Crystal; System; Functional; Bond length r(Si–Si) in the reaction product (shorter of two bonds created) [Å]; Newly formed Si–Si bond length in the product (longer of two) [Å]
clean Si(001)-2×1 with +1.5% in-plane biaxial strain; "reaction Si2H6(g) → SiH3* + SiH3* (dissociative adsorption; the two halves go to the two atoms of one dimer) at whichever two nearby dimer atoms give the lowest path (bare Si and bare Si), 2.44 nm² supercell"; r²SCAN+rVV10; 2.34; 2.34